{"formula": "gas-phase dissociative electron attachment e⁻ + CF2=CFCH=CH2 → CH2CHCCF2⁻ + F", "case": "parent molecule: 1,1,2-trifluoro-1,3-butadiene", "xc": "CCSD(T)//ωB97X-D3(BJ)", "remark": "not checked against measurements", "minimum energy thermochemically required for the reaction at 0 K [eV]": 3.08}
{"formula": "gas-phase dissociative electron attachment e⁻ + Ti(NCO)(OMe)3 → Ti(OMe)3⁻ + NCO", "xc": "PBE0-D3(BJ)//ωB97X-D3(BJ)", "remark": "not checked against measurements", "minimum energy thermochemically required for the reaction at 0 K [eV]": 4.42}
{"formula": "the gas-phase dissociative ionization e⁻ + SiH3(OtBu) → SiH3⁺ + OtBu + 2 e⁻", "xc": "PBE0-D3(BJ)//ωB97X-D3(BJ)", "remark": "not checked against measurements", "minimum energy thermochemically required for the reaction at 0 K [eV]": 12.69}
{"formula": "electron-impact dissociative attachment of SnF₂(OH)₂ gas forming SnF(OH)₂ and F⁻", "xc": "CCSD(T)//ωB97X-D3(BJ)", "remark": "not checked against measurements", "minimum energy thermochemically required for the reaction at 0 K [eV]": 1.50}
{"formula": "gas-phase Mo(CO)₄(OH₂)⁺ production via e⁻ + Mo(CO)₅(OH₂) → Mo(CO)₄(OH₂)⁺ + CO + 2e⁻", "xc": "r2SCAN-D4//ωB97X-D3(BJ)", "remark": "not checked against measurements", "minimum energy thermochemically required for the reaction at 0 K [eV]": 9.24}
{"formula": "gas-phase dissociative ionization e⁻ + Si(OMe)2(OtBu) → Si(OMe)2 + OtBu⁺ (rearranged) + 2 e⁻", "xc": "B2GP-PLYP-D3(BJ)//ωB97X-D3(BJ)", "remark": "not checked against measurements", "minimum energy thermochemically required for the reaction at 0 K [eV]": 8.77}
{"formula": "formation of the CO⁺/MoBr₂(CO)₃⁻ ion pair in electron collisions with free MoBr₂(CO)₄ molecules", "xc": "r2SCAN-D4//ωB97X-D3(BJ)", "remark": "not checked against measurements", "minimum energy thermochemically required for the reaction at 0 K [eV]": 11.55}
{"formula": "gas-phase dissociative electron attachment e⁻ + Mg(NMe2)2 → Mg(NMe2)⁻ + NMe2", "xc": "r2SCAN-D4//ωB97X-D3(BJ)", "remark": "not checked against measurements", "minimum energy thermochemically required for the reaction at 0 K [eV]": 1.48}
{"formula": "the gas-phase dissociative ionization e⁻ + TeMe(SiH3) → TeMe + SiH3⁺ + 2 e⁻", "xc": "ωB97M-V//ωB97X-D3(BJ)", "remark": "not checked against measurements", "minimum energy thermochemically required for the reaction at 0 K [eV]": 10.56}
{"formula": "dissociative attachment of a free electron to NClBr (gas phase, products NCl⁻ and Br)", "xc": "r2SCAN-D4//ωB97X-D3(BJ)", "remark": "not checked against measurements", "minimum energy thermochemically required for the reaction at 0 K [eV]": 0.97}
{"formula": "gas-phase dissociative ionization e⁻ + SnCl2(NEtMe) → SnCl2 + NEtMe⁺ (rearranged) + 2 e⁻", "xc": "ωB97M-V//ωB97X-D3(BJ)", "remark": "not checked against measurements", "minimum energy thermochemically required for the reaction at 0 K [eV]": 6.22}
{"formula": "gas-phase dissociative ionization e⁻ + SiMe2(SiMe3) → SiMe(SiMe3)⁺ + CH3 + 2 e⁻", "xc": "PBE0-D3(BJ)//ωB97X-D3(BJ)", "remark": "not checked against measurements", "minimum energy thermochemically required for the reaction at 0 K [eV]": 9.89}